First-principles data

At the HSE06 level, NiCuTe in F-43m shows a bulk elastic modulus of 111 GPa.

According to PET-MAD-S 1.6 (machine-learned potential), In2SnSe5 in P1 has a bulk elastic modulus of 17 GPa.

According to WC, Sr2PdPt in R3m has a bulk elastic modulus of 35 GPa.

At the PBEsol level, Be2Zn in Fd-3m shows a bulk elastic modulus of 118 GPa.

At the MACE-MPA-0 (machine-learned potential) level, CsMg4Sb3 in P4/mmm shows a bulk elastic modulus of 25 GPa.

At the rVV10 level, ZrSnBr8 in P2 shows a bulk elastic modulus of 15 GPa.

According to rVV10, LaIn2SbTe6 in Pm has a bulk elastic modulus of 29 GPa.

At the r2SCAN level, FeCo4Ge3 in P4/mmm shows a bulk elastic modulus of 178 GPa.

At the PET-OMat-S (machine-learned potential) level, SrRhIrGe2 in I-4m2 shows a bulk elastic modulus of 84 GPa.

At the PBEsol level, Hg2SiTe4 in I-42m shows a bulk elastic modulus of 26 GPa.

At the MACE-MPA-0 (machine-learned potential) level, CuAl5 in Pmmm shows a bulk elastic modulus of 85 GPa.

According to BEEF-vdW, TiAg2 in P6/mmm has a bulk elastic modulus of 96 GPa.